## theta-Al2O3, O-vacancy-assisted migration of O-site N, path: the lowest for long-range travel along one line, charge -1
r2SCAN results
remark: not checked against measurements
migration barrier: 4.49 eV

## diffusion of the pair of substitutional Ni and a vacancy on Cu sites along the (211) twin boundary in θ-CuAl2
PBEsol results
remark: not checked against measurements; a path might leave an antisite behind; may depend on the cell's width; a lower path may exist
[01-1] migration barrier: 2.02 eV
in-plane migration barrier perpendicular to [01-1]: 2.02 eV
migration barrier along the easiest direction, referenced to bulk: 0.51 eV
migration barrier in the easiest direction minus the bulk's, plus the segregation energy: 0.03 eV